Computed values

Compound  Space group  Case  Theory  Remark  Result
MgCdZn4O6  P3  Al substituting for Zn (site 1 of 2), 1 in 12  optB88-vdW  doubtful: it includes the strain energy of another functional's geometry  substitutional energy -3.33 eV
Hf6GeAs2  No. 157  neutral As-site vacancy (V_As), 27-atom simulation cell  DFT-r2SCAN  -  average outward relaxation of the first-neighbor shell around the defect -0.020 Å; greatest distance moved by any host atom 0.239 Å